Computed values

When AgCuCdSiS₄ (I4̄, tetragonal) is calculated with r2SCAN shifted to the HSE06 gap, the computed blueshift of the absorption onset from the bandgap is 0.06 eV, the direct-transition absorption onset at α = 10 × 10⁴ cm⁻¹ is 3.45 eV, the α at 589 nm (direct transitions only) is 0.00 per μm and the ideal solar cell efficiency η (thickness L = 0.5 μm, direct absorption) is 17.4 %.
When CdGa₂TeSe₃ (P1, triclinic) is calculated with r2SCAN+rVV10 shifted to the HSE06 gap, the computed blueshift of the absorption onset from the bandgap is 0.13 eV, the direct-transition absorption onset at α = 10 × 10⁴ cm⁻¹ is 3.09 eV, the α at 589 nm (direct transitions only) is 0.00 per μm and the ideal solar cell efficiency η (thickness L = 0.5 μm, direct absorption) is 16.0 %.
We ran r2SCAN+rVV10 shifted to the HSE06 gap on Ca₅In₂Sb₆ (Pbam, orthorhombic) and found that its computed blueshift of the absorption onset from the bandgap is 0.42 eV, its direct-transition absorption onset at α = 10 × 10⁴ cm⁻¹ is 1.66 eV, its α at 589 nm (direct transitions only) is 19 per μm and its ideal solar cell efficiency η (thickness L = 0.5 μm, direct absorption) is 15.9 %.
We ran r2SCAN shifted to the HSE06 gap on IrSi₃P₃ (P2₁, monoclinic) and found that its computed blueshift of the absorption onset from the bandgap is 0.29 eV, its direct-transition absorption onset at α = 10 × 10⁴ cm⁻¹ is 2.57 eV, its α at 589 nm (direct transitions only) is 0.00 per μm and its ideal solar cell efficiency η (thickness L = 0.5 μm, direct absorption) is 13.9 %.
When ScSeS (C2/m) is calculated with r2SCAN shifted to the HSE06 gap, the computed blueshift of the absorption onset from the bandgap is 1.03 eV, the direct-transition absorption onset at α = 10 × 10⁴ cm⁻¹ is 2.35 eV, the α at 589 nm (direct transitions only) is 4.9 per μm and the ideal solar cell efficiency η (thickness L = 0.5 μm, direct absorption) is 8.8 %.
When Co2PuBr8 (C2/m) is calculated with r2SCAN+U+rVV10 shifted to the HSE06 gap, the computed blueshift of the absorption onset from the bandgap is 0.23 eV, the direct-transition absorption onset at α = 10 × 10⁴ cm⁻¹ is 1.66 eV, the α at 589 nm (direct transitions only) is 2.6 per μm and the ideal solar cell efficiency η (thickness L = 0.5 μm, direct absorption) is 27.5 %.
We ran r2SCAN shifted to the HSE06 gap + SOC on Bi₃OBr₇ (P3m1, trigonal) and found that its computed blueshift of the absorption onset from the bandgap is 0.31 eV, its direct-transition absorption onset at α = 10 × 10⁴ cm⁻¹ is 2.66 eV, its α at 589 nm (direct transitions only) is 0.00 per μm and its ideal solar cell efficiency η (thickness L = 0.5 μm, direct absorption) is 11.0 %.
When SrCa₂SnSe₄ (P2/m, monoclinic) is calculated with r2SCAN+rVV10 shifted to the HSE06 gap, the computed blueshift of the absorption onset from the bandgap is 0.19 eV, the direct-transition absorption onset at α = 10 × 10⁴ cm⁻¹ is 3.11 eV, the α at 589 nm (direct transitions only) is 0.00 per μm and the ideal solar cell efficiency η (thickness L = 0.5 μm, direct absorption) is 11.5 %.
We ran r2SCAN+rVV10 shifted to the HSE06 gap on K3Bi2NpTe6 (C2/m) and found that its computed blueshift of the absorption onset from the bandgap is 0.35 eV, its direct-transition absorption onset at α = 10 × 10⁴ cm⁻¹ is 2.81 eV, its α at 589 nm (direct transitions only) is 0.00 per μm and its ideal solar cell efficiency η (thickness L = 0.5 μm, direct absorption) is 9.4 %.
We ran r2SCAN+rVV10 shifted to the HSE06 gap on NaTe₃ (P3̄c1, trigonal) and found that its computed blueshift of the absorption onset from the bandgap is 0.04 eV, its direct-transition absorption onset at α = 10 × 10⁴ cm⁻¹ is 1.05 eV, its α at 589 nm (direct transitions only) is 79 per μm and its ideal solar cell efficiency η (thickness L = 0.5 μm, direct absorption) is 29.7 %.
We ran r2SCAN shifted to the HSE06 gap on Li4Cu3CrO8 (R-3m) and found that its computed blueshift of the absorption onset from the bandgap is 0.01 eV, its direct-transition absorption onset at α = 10 × 10⁴ cm⁻¹ is 1.76 eV and its ideal solar cell efficiency η (thickness L = 0.5 μm, direct absorption) is 29.9 %.
We ran r2SCAN+U shifted to the HSE06 gap on Pb2VO(AsO4)2 (P21/c) and found that its computed blueshift of the absorption onset from the bandgap is 1.40 eV, its direct-transition absorption onset at α = 10 × 10⁴ cm⁻¹ is 4.99 eV, its α at 589 nm (direct transitions only) is 0.00 per μm and its ideal solar cell efficiency η (thickness L = 0.5 μm, direct absorption) is 1.3 %.